With DFT (PBE), we obtain for KFeTe<sub>2</sub> (C2/c) an E<sub>form</sub> of -0.5 eV/atom.
With DFT (PBEsol), we obtain for ScAlGaN3 (P3m1) an E<sub>form</sub> of -1.2 eV/atom.
With r2SCAN meta-GGA, we obtain for W<sub>3</sub>ReFe<sub>8</sub> (P3m1) (remark: doubtful: it includes the strain energy of another functional's geometry) an E<sub>form</sub> of 0.2 eV/atom.
With PET-MAD-S 1.6 (machine-learned potential), we obtain for Na<sub>8</sub>InAg<sub>3</sub>Pb<sub>4</sub> (P-6m2) an E<sub>form</sub> of -0.2 eV/atom.